Computed values

According to r2SCAN, α-potassium nitrate in Pnma, No. 62 (lattice parameters and atomic positions from r2SCAN+rVV10) (remark: of the electrons alone, at long wavelengths) has a refractive index of 1.46 and a birefringence of 0.167. Experimentally, it has a refractive index of 1.335 (at 589 nm, lower of two listed indices) and a size of the birefringence of 0.17 (orthorhombic nitre, at 589 nm).